Simulation summary

formula, space group, lab value, method, theoretical band gap Eg [eV]
SrTiO3, R-3, "SrTiO3 (perovskite): band gap 3.2 eV (n-type anode, band-gap light photon energy)", r2SCANh, 5.1